First-principles data

4H-SiC [P63mc], F on C's site next to Ti on Si's site, 4H polytype, charge -1, on the C site with 4 Si at 1.89 Å and the Si site with 4 C at 1.89 to 1.90 Å, atom: Si with 1 F at 1.60 Å and 3 C at 1.83 to 1.84 Å, 1.6 Å from the defect by r²SCAN => Bader charge of Si (ground state) 2.86 e, change in the Bader charge of Si (from the perfect crystal) 0.12 e
Si0.5Ge0.5(100)-(2×1), with one Cl on each dimer atom, Si atom (in SiH3; bonded to 3 H, and to Cl of the surface) of reacted Si2H6 (split into ClH3Si (with Cl from the slab, with no bond to the surface) and SiH3 (on Ge)), coverage 0.82 per nm² by r²SCAN on r²SCAN+rVV10 geometries (remark: one random arrangement of the alloy; other products may be lower) => Bader charge of Si (ground state) 2.67 e, Bader charge of Si (with the core hole, counting its charge) 1.89 e, adsorbate's gain of Bader electrons with the core hole (which overstates the charge transfer) 0.58